Simulation summary

Task: estimate the transition-state theory on RPBE with PBEsol's prefactor result for a single Cu adatom at an A-type step on Cu(111) with 50% Ru in the edge row, at every other site (remark: the same calculation in r2SCAN+rVV10 missed its lab check on barriers; the added element's arrangement is assumed).
Answer: on-terrace surface-diffusion hopping rate per path at 25 °C 6.6e+10 s⁻¹